## KLaNBr (No. 160), biaxially strained by +1.6% in the (112̄0) plane
GGA-PBEsol results
min. optical phonon freq. at Γ (imag. as negative): 66.29 cm⁻¹
direction-averaged optical dielectric constant: 4.886
direction-averaged n(0): 2.211

## TiPtSi (No. 62), biaxially strained by -1.5% in the (001) plane
PET-MAD-S 1.6 (machine-learned potential) results
min. optical phonon freq. at Γ (imag. as negative): 75.19 cm⁻¹

## MgPb (No. 187)
GGA-PBEsol results
min. optical phonon freq. at Γ (imag. as negative): 79.92 cm⁻¹

## Ti₂Pt₂SiGe (No. 115)
PET-OMAD-S (machine-learned potential) results
min. optical phonon freq. at Γ (imag. as negative): 105.0 cm⁻¹